According to HSE06 on r2SCAN geometries, an O atom (bonded to 2 In and 1 Zn; 3.08 Å from the defect) at an O vacancy (charge +2; the missing O was bonded to 1 In, 1 Ga and 1 Zn; nearest metals Zn at 2.1 Å, Ga at 2.4 Å, In at 2.5 Å, In at 3.0 Å and Zn at 3.0 Å) in amorphous indium gallium zinc oxide with an atomic ratio of In:Ga:Zn = 4:2:3 (remark: such values missed their lab check; a learned potential made the glass) has a ¹⁷O C_Q of 5.63 MHz.